Simulation summary

We ran r²SCAN+U shifted to the HSE06 gap on Co3(PO4)4 (P21/c) and found that its refractive index at 589 nm nearly normal to the ab plane is 1.22, its refractive index at 589 nm for light polarized at 10° to a is 2.40 and its refractive index along the b axis at 589 nm is 3.16.
When C14H12N6O6Zn (P21/c) is calculated with r²SCAN+rVV10 shifted to the HSE06 gap, the index of refraction at 589 nm for light polarized 4° from the c-axis is 1.77, the refractive index along the b axis at 589 nm is 1.92 and the n(589 nm) nearly ⊥ bc is 2.13.
We ran r²SCAN shifted to the HSE06 gap with spin–orbit coupling on BiGaSnO5 (C2/c) and found that its index of refraction at 589 nm for light polarized 32° from the c-axis is 2.22, its refractive index at 589 nm for light polarized at 56° to a is 2.30 and its refractive index along the b axis at 589 nm is 2.32.
When K4TcO5 (I4) is calculated with r²SCAN shifted to the HSE06 gap, the ordinary index n_o at 589 nm (E ⊥ c) is 2.10 and the c-axis refractive index at 589 nm is 1.82.
We ran r²SCAN+rVV10 shifted to the HSE06 gap on Ca2GeBr6 (P-31m) and found that its ordinary index n_o at 589 nm (E ⊥ c) is 2.09 and its c-axis refractive index at 589 nm is 2.02.
We ran r²SCAN+rVV10 shifted to the HSE06 gap on C4H8Cl2O (C2/c) and found that its refractive index along the b axis at 589 nm is 1.56, its refractive index at 589 nm for light polarized at 10° to a is 1.57 and its index of refraction at 589 nm for light polarized 35° from the c-axis is 1.62.
When BaAu2SiS4 (I222) is calculated with r²SCAN+rVV10 shifted to the HSE06 gap, the refractive index along the a axis at 589 nm is 2.70, the refractive index along the b axis at 589 nm is 2.64 and the c-axis refractive index at 589 nm is 2.66.
We ran r²SCAN+rVV10 shifted to the HSE06 gap on Na3LaNp2Te6 (C2/m) and found that its refractive index at 589 nm nearly normal to the ab plane is 2.70, its refractive index at 589 nm for light polarized at 3° to a is 3.16 and its refractive index along the b axis at 589 nm is 3.48.
When CsEuZnO3 (Cmcm) is calculated with r²SCAN shifted to the HSE06 gap, the refractive index along the a axis at 589 nm is 1.90, the refractive index along the b axis at 589 nm is 1.75 and the c-axis refractive index at 589 nm is 1.82.
When As2Te2S (R-3m) is calculated with r²SCAN+rVV10 shifted to the HSE06 gap, the ordinary index n_o at 589 nm (E ⊥ c) is 5.92 and the c-axis refractive index at 589 nm is 6.83.
When C4H10NO5P (P-1) is calculated with r²SCAN+rVV10 shifted to the HSE06 gap, the refractive index for 589 nm light polarised at an angle of 29° to the b-axis is 1.52, the index of refraction at 589 nm for light polarized 31° from the c-axis is 1.57 and the refractive index at 589 nm for light polarized at 42° to a is 1.62.
We ran r²SCAN+rVV10 shifted to the HSE06 gap on PtSeS (P21/m) and found that its refractive index along the a axis at 589 nm is 3.64, its refractive index along the b axis at 589 nm is 5.72 and its c-axis refractive index at 589 nm is 5.86.
When TlGe3TaO9 (P-6c2) is calculated with r²SCAN shifted to the HSE06 gap, the ordinary index n_o at 589 nm (E ⊥ c) is 1.85 and the c-axis refractive index at 589 nm is 1.86.
We ran r²SCAN+rVV10 shifted to the HSE06 gap on Cs2AgHgCl6 (I4/mmm) and found that its ordinary index n_o at 589 nm (E ⊥ c) is 2.17 and its c-axis refractive index at 589 nm is 2.40.
When K2SrCeSe4 (P2/m) is calculated with r²SCAN+rVV10 shifted to the HSE06 gap, the index of refraction at 589 nm for light polarized 37° from the c-axis is 2.34, the refractive index along the b axis at 589 nm is 2.81 and the refractive index at 589 nm for light polarized at 19° to a is 2.85.
When PdSe2S4Br2 (P-1) is calculated with r²SCAN+rVV10 shifted to the HSE06 gap, the refractive index at 589 nm for light polarized at 6° to a is 2.49, the index of refraction at 589 nm for light polarized 31° from the c-axis is 2.88 and the refractive index for 589 nm light polarised at an angle of 55° to the b-axis is 3.19.
When CrF3·9H2O (R3) is calculated with r²SCAN+U+rVV10 shifted to the HSE06 gap, the ordinary index n_o at 589 nm (E ⊥ c) is 1.43 and the c-axis refractive index at 589 nm is 1.44.
When RbBaPaO4 (I4mm) is calculated with r²SCAN shifted to the HSE06 gap, the ordinary index n_o at 589 nm (E ⊥ c) is 1.85 and the c-axis refractive index at 589 nm is 1.93.
When NaCaBi (P-62m) is calculated with r²SCAN+rVV10 shifted to the HSE06 gap, the ordinary index n_o at 589 nm (E ⊥ c) is 4.91 and the c-axis refractive index at 589 nm is 3.90.
We ran r²SCAN+rVV10 shifted to the HSE06 gap on AuS2Br2 (P-1) and found that its index of refraction at 589 nm for light polarized 40° from the c-axis is 1.44, its refractive index at 589 nm for light polarized at 52° to a is 2.06 and its refractive index at 589 nm for light polarized at 49° to a is 2.71.
When RbAgPuS3 (Cmcm) is calculated with r²SCAN+rVV10 shifted to the HSE06 gap, the refractive index along the a axis at 589 nm is 3.51, the refractive index along the b axis at 589 nm is 2.40 and the c-axis refractive index at 589 nm is 4.33.
When In(NH3)2F3 (C2/m) is calculated with r²SCAN+rVV10 shifted to the HSE06 gap, the index of refraction at 589 nm for light polarized 17° from the c-axis is 1.50, the refractive index along the b axis at 589 nm is 1.50 and the refractive index at 589 nm for light polarized at 23° to a is 1.52.
We ran r²SCAN+rVV10 shifted to the HSE06 gap on C2H12N6O6S2Zn (Fdd2) and found that its refractive index along the a axis at 589 nm is 1.59, its refractive index along the b axis at 589 nm is 1.62 and its c-axis refractive index at 589 nm is 1.63.
When Ca2SnTe3 (P-3m1) is calculated with r²SCAN+rVV10 shifted to the HSE06 gap, the ordinary index n_o at 589 nm (E ⊥ c) is 3.90 and the c-axis refractive index at 589 nm is 3.54.
When HgMnF6 (R-3) is calculated with r²SCAN+U shifted to the HSE06 gap, the ordinary index n_o at 589 nm (E ⊥ c) is 1.77 and the c-axis refractive index at 589 nm is 1.79.
We ran r²SCAN+rVV10 shifted to the HSE06 gap on C14H12Fe2N2O6 (P21/c) and found that its c-axis refractive index at 589 nm is 1.86, its refractive index along the b axis at 589 nm is 1.87 and its n(589 nm) for E ⊥ bc is 1.99.
We ran r²SCAN+rVV10 shifted to the HSE06 gap on Y2Se2S (C2/m) and found that its refractive index at 589 nm nearly normal to the ab plane is 2.60, its refractive index at 589 nm for light polarized at 8° to a is 2.65 and its refractive index along the b axis at 589 nm is 2.69.
When MnVCl6 (P1) is calculated with r²SCAN+U+rVV10 shifted to the HSE06 gap, the index of refraction at 589 nm for light polarized 45° from the c-axis is 1.85, the refractive index for 589 nm light polarised at an angle of 26° to the b-axis is 2.01 and the refractive index at 589 nm for light polarized at 58° to a is 2.55.
We ran r²SCAN+rVV10 shifted to the HSE06 gap on (Cl2)(AsF6) (C2/m) and found that its index of refraction at 589 nm for light polarized 24° from the c-axis is 1.58, its refractive index at 589 nm for light polarized at 11° to a is 2.42 and its refractive index along the b axis at 589 nm is 2.80.
We ran r²SCAN+rVV10 shifted to the HSE06 gap on HgAl2Te3S (P1) and found that its refractive index at 589 nm for light polarized at 46° to a is 3.01, its index of refraction at 589 nm for light polarized 28° from the c-axis is 3.07 and its refractive index at 589 nm for light polarized at 45° to a is 3.46.
We ran r²SCAN shifted to the HSE06 gap on Ho2Cu2O2SeS (P4mm) and found that its ordinary index n_o at 589 nm (E ⊥ c) is 2.74 and its c-axis refractive index at 589 nm is 2.60.
When C14H14N4O6 (P-1) is calculated with r²SCAN+rVV10 shifted to the HSE06 gap, the index of refraction at 589 nm for light polarized 53° from the c-axis is 1.54, the refractive index at 589 nm for light polarized at 41° to a is 1.93 and the refractive index for 589 nm light polarised at an angle of 33° to the b-axis is 2.21.